Calculated properties

rock-salt MgS in Fm-3m, cubic
functional: LDA
energy relative to the P42/mnm structure: -110.3 meV/atom